With r2SCAN on r2SCAN+rVV10 geometries, we obtain for the adsorbed product of the step TiCl4 → TiCl3* + Cl* on bare Ru(0001) (coverage 0.99 per nm²) (remark: the product may have lower forms) a Φ_(surface+adsorbate) of 4.67 eV.
Calculations on intact adsorbed TaCl5 on Ir(111)-(2×2) with 0.25 ML of O in fcc sites (coverage 0.98 per nm²) with r2SCAN on r2SCAN+rVV10 geometries (remark: at best metastable, as a reacted form is lower; a bond of the surface opens) yield a Φ_(surface+adsorbate) of 6.41 eV.
With r2SCAN on r2SCAN+rVV10 geometries, we obtain for reacted SiH4 (split into SiH (on Mo) and 3 × H (on Mo)) on bare Mo(110) (coverage 0.89 per nm²) (remark: other products may be lower) a Φ_(surface+adsorbate) of 4.55 eV.
Calculations on intact adsorbed Si2Cl6 on bare RuAl(110) (coverage 1.00 per nm²) with r2SCAN on r2SCAN+rVV10 geometries (remark: at best metastable, as a reacted form is lower) yield a Φ_(surface+adsorbate) of 3.92 eV.
With r2SCAN on r2SCAN+rVV10 geometries, we obtain for reacted SiH2(NEt2)2 (split into C8H21N2Si (on Co and Si) and H (on Co)) on clean Si-Co-Si trilayer-terminated CoSi2(111) (coverage 0.91 per nm²) (remark: other products may be lower) a Φ_(surface+adsorbate) of 3.30 eV.